Simulation summary

ωB97M-V//ωB97X-D3(BJ) run on gas-phase dissociative electron attachment e⁻ + GaH2(NHMe) → GaH2⁻ + NHMe (remark: not checked against measurements) finished: thermodynamic threshold (T = 0 K) = 2.47 eV